First-principles data

Task: estimate the r2SCAN with HSE06 band edges result for a gallium-on-yttrium antisite defect (GaY) in GaY3S6 (Cmc2_1) (8b site (0.18, 0.4, 0.09)).
Answer: transition level above valence band (+2/0) 1.12 eV, transition level below conduction band (+2/0) 1.98 eV, transition level above valence band (0/-1) 2.27 eV, transition level below conduction band (0/-1) 0.83 eV, transition level above valence band (-1/-2) 2.34 eV and transition level below conduction band (-1/-2) 0.75 eV

Task: estimate the r2SCAN+rVV10 with HSE06 band edges result for an interstitial lithium atom (Li_i) in B3 magnesium selenide.
Answer: transition level above valence band (+1/0) 3.60 eV and transition level below conduction band (+1/0) 0.07 eV